PbSn$_3$S$_4$ (R$\bar{3}$m)
functional: MACE-MPA-0 (machine-learned potential)
B$_0$: 55 GPa

LaFe3Sn2 (P6/mmm)
functional: RPBE
net magnetic moment μ: 1.0 μB/atom

NbS$_2$, 2D form, +3% biaxial strain in its plane
functional: DFT-PBEsol
wavenumber of the lowest-lying optical phonon at the Brillouin zone centre (negative if imaginary): 199.6 cm^-1

TaTiCN (P3m1)
functional: optB88-vdW
DOS at E$_F$: 0.410 states/eV per atom

KLaTi$_2$O$_6$ (Fm$\bar{3}$m)
functional: GW (G0W0@PBE)
calculated direct band gap: 3.151 eV

Ti$_2$CuAl (P4/mmm)
functional: DFT-PBE
net magnetic moment μ: 0.3 μB/atom

Cd$_2$HgS$_2$Se (P3m1), +0.8% biaxial strain in the (0001) plane
functional: optB86b-vdW
strain energy: 0.846 meV/atom
average in-plane stress (tensile positive): 0.672 GPa

cubic PbVO$_3$ (Pm$\bar{3}$m), no spin
functional: WC
remark: doubtful: it includes the strain energy of another functional's geometry
total energy referenced to the ferromagnetically initialised calculation: 15.65 meV per V atom

SbSe$_3$ (P4/mmm), on the lattice of AgSe3
functional: DFT-PBE
density of electronic states g(E) within roughly 0.2 eV on either side of the Fermi level: 0.489 states/eV per atom
mean magnitude of the group velocity on the Fermi surface: 11.91 10⁵ m/s

InGaNAs (R3m), -1% biaxial strain in the (11-20) plane
functional: DFT (LDA)
remark: doubtful
strain energy: 1.015 meV/atom

CoNi4Cu5 (P-6m2), +1.5% biaxial strain in the (0001) plane
functional: EAM (force field)
average volume per atom: 12 Å3/atom

Mo2SeS3, sheet, +1.6% uniaxial strain along a shortest lattice vector, other dimensions held
functional: GFN1-xTB (tight binding)
direction-averaged hole mass m$_h$ (harmonic mean): 1.267 mₑ
strain energy: 2.025 meV/atom
uniaxial stress as force per unit width (positive for tension): 1.264 N/m

GeSSe (P3m1), -1.6% biaxial strain in the (0001) plane
functional: PBE+D3
strain energy: 4.832 meV/atom
average in-plane stress (tensile positive): -2.400 GPa

Ge$_2$SbAsTe$_5$ (P3m1), +1% biaxial strain in the (0001) plane
functional: rev-vdW-DF2
relative change in the (0001) interplanar spacing: -0.994 %

WPtSe2Te2 (P3m1)
functional: DFT (LDA)
remark: doubtful: it includes the strain energy of another functional's geometry
formation energy: -0.1 eV/atom

Ga2TeSe (P3m1)
functional: DFT (LDA)
remark: doubtful: the gap is so narrow that the bands may be inverted
electron band mass: 0.07 mₑ

WPtS$_3$Te (P3m1)
functional: r²SCAN+rVV10
density of electronic states g(E) within roughly 0.2 eV on either side of the Fermi level: 0.484 states/eV per atom

Li5AgO2S (P4/mmm)
functional: DFT (r2SCAN)
calculated direct band gap: 2.909 eV

Ag2LiScCl6 (Fm-3m), at 6 GPa
functional: DFT-PBE
electron band mass: 0.33 mₑ

W$_3$Mo (P2/m), -1.5% uniaxial strain along [100]
functional: TPSS
density of electronic states g(E) within roughly 0.2 eV on either side of the Fermi level: 0.485 states/eV per atom

Zr$_2$CN (P4/mmm)
functional: DFT (LDA)
DOS at E$_F$: 0.242 states/eV per atom
mean magnitude of the group velocity on the Fermi surface: 8.062 10⁵ m/s

Ni$_2$NCl (P3m1)
functional: RPBE
density of electronic states g(E) within roughly 0.2 eV on either side of the Fermi level: 0.933 states/eV per atom
mean magnitude of the group velocity on the Fermi surface: 2.088 10⁵ m/s

BaNi2Sb2O8 (R3)
functional: DFT-PBEsol
theoretical density: 5.734 g/cm³
average nearest-neighbour interatomic distance: 2.009 Å
lattice constant a: 5.109 Å
unit-cell edge length c: 24.07 Å
average of the 4 shortest interatomic distances from the Sb site: 1.922 Å

WMoSe2Te2 (P-6m2), -1.5% biaxial strain in the (0001) plane
functional: optB88-vdW
strain energy: 6.157 meV/atom
average in-plane stress (tensile positive): -2.730 GPa